crystal	system	functional	P–Ag bond length at the defect (64-site supercell, single k-point) [Å]
cadmium telluride (CdTe)	P–Ag complex (P_{Te}–Ag_{Cd}), C3v-symmetric defect, net charge -1	PBEsol at r2SCAN's lattice	2.481